Simulation summary

Crystal  Case  Method  Remark  Result
benzotriazole adsorbed on hydroxylated monoclinic ZrO2(-111), with 4.5 bridging OH per nm²  coverage 0.75 per nm², intact  r2SCAN+rVV10  at best metastable, as a reacted form is lower in r2SCAN+rVV10; a bond of the surface opens  net Bader charge of the adsorbate -0.01 e; vacuum level shift upon adsorption -0.48 eV
RuO4 adsorbed on bare α-quartz SiO2(0001), closed by siloxane bridges  coverage 0.70 per nm², intact  r2SCAN+rVV10  -  net Bader charge of the adsorbate -0.01 e; vacuum level shift upon adsorption 0.01 eV
acetone adsorbed on TiN(111), with a full layer of O in the places of the next N  coverage 1.08 per nm², intact  r2SCAN+rVV10  an idealized termination; a bond of the surface opens  net Bader charge of the adsorbate 0.00 e; adsorbate-induced work-function shift, Δφ -2.64 eV
Mo((CH3)3CN) adsorbed on Mo(110) precovered with 10.7 O per nm²  1.12 nm² cell  rev-vdW-DF2  the layer rearranges into a higher form than its reference, and a lower one may exist; the layer has a lower arrangement that the search missed  net Bader charge of the adsorbate 0.03 e; ΔWF on adsorption -1.02 eV; ω_max of the adsorbate (harmonic) 3062 cm-1
AlCl3 on clean Ir(111)  coverage 0.98 per nm², intact  r2SCAN+rVV10  -  net Bader charge of the adsorbate 0.28 e; adsorbate-induced work-function shift, Δφ 0.29 eV
N2H4 on O-precovered Ru(0001) (9.8 O/nm²)  1.02 nm² cell  rev-vdW-DF2  -  net Bader charge of the adsorbate 0.31 e; ΔWF on adsorption -1.50 eV; ω_max of the adsorbate (harmonic) 3372 cm-1
HBr(ads) on bare α-phase MoO3(010)  coverage 0.77 per nm², intact  r2SCAN+rVV10  -  net Bader charge of the adsorbate 0.04 e; vacuum level shift upon adsorption -0.08 eV
SiH4 adsorbed at aminated monoclinic HfO2(001) (bridging NH2: 3.8 nm⁻², bridging OH: 3.8 nm⁻²)  coverage 0.95 per nm², intact  r2SCAN+rVV10  the surface is metastable, as it has a lower form  net Bader charge of the adsorbate 0.01 e; vacuum level shift upon adsorption -0.05 eV
adsorbed HfCl4 on clean Pnma NiSi(010), with b the shortest cell edge  coverage 0.89 per nm², intact  r2SCAN+rVV10  the thin slab distorts; the surface is metastable, as it has a lower form  net Bader charge of the adsorbate -0.45 e; adsorbate-induced work-function shift, Δφ 0.09 eV
adsorbed CH3N(CH3)CH2CH(CH2)O on Al-terminated θ-CuAl2(001)  -  rev-vdW-DF2  the surface itself rearranges  net Bader charge of the adsorbate -1.74 e; change in work function due to adsorption of one adsorbate per 1.46 nm² -0.91 eV; ω_max of the adsorbate (harmonic) 3040 cm-1
SiMe3(NMe2) adsorbed on amorphous Si3N4 with 4.3 NH2 and 4.3 NH per nm²  coverage 0.86 per nm², intact  r2SCAN+rVV10  one small patch, and a learned potential made the glass; the surface is metastable, as it has a lower form  net Bader charge of the adsorbate 0.01 e; vacuum level shift upon adsorption -0.19 eV
Al(NMe2)3 adsorbed on bare Cu(111)  coverage 0.67 per nm², intact  r2SCAN+rVV10  -  net Bader charge of the adsorbate 0.20 e; adsorbate-induced work-function shift, Δφ -0.86 eV